First-principles data

r2SCAN gives orthorhombic TaCoRuIr (space group Pmmm, #47) a η of the EFG at Ta of 0.74 and a η of the EFG at Co of 0.67.
r2SCAN predicts that Ag4Au5 (space group I4/mmm) has a η of the EFG at Ag of 0.19.
r2SCAN predicts that tetragonal Ce2VCdAs2O2 (space group P-4m2, #115) has a η of the EFG at V of 0.21 and a η of the EFG at Cd of 0.01.
r2SCAN predicts that monoclinic AgAu3Al2 (space group C2/m, #12) has a η of the EFG at Ag of 0.18.
r2SCAN predicts that tetragonal Hf2Ni3IrSi4 (space group P-4m2, #115) has a η of the EFG at Hf of 0.06, a Vzz(Ir) of -9.47 ×10²¹ V/m² and a η of the EFG at Ir of 0.00.
r2SCAN predicts that orthorhombic Li2HgAlF8 (space group Cmmm, #65) has a η of the EFG at Li of 0.85, a Vzz(Hg) of -5.34 ×10²¹ V/m² and a η of the EFG at Hg of 0.74.
r2SCAN predicts that monoclinic Pd4AgAu (space group P2/c, #13) has a η of the EFG at Ag of 0.10, a Vzz(Au) of 1.04 ×10²¹ V/m², a η of the EFG at Au of 0.23, an Au quadrupolar coupling constant CQ (absolute value) of 13.7 MHz and a highest Au NQR frequency of 6.93 MHz.
r2SCAN predicts that orthorhombic Cr2FeIr6 (space group Fmmm, #69) has a η of the EFG at Fe of 0.07.
r2SCAN+rVV10 predicts that Fr2AgCl7 (space group I4/mmm) has a η of the EFG at Fr of 0.00.
r2SCAN predicts that monoclinic VRh2Pt8 (space group C2/m, #12) has a η of the EFG at Rh of 0.11.
r2SCAN gives orthorhombic Sr2CuAuAl4 (space group Amm2, #38) a η of the EFG at Cu of 0.22, a Vzz(Au) of -13.2 ×10²¹ V/m² and a η of the EFG at Au of 1.
r2SCAN predicts that tetragonal V2MoPt (space group P4/mmm, #123) has a η of the EFG at V of 0.12.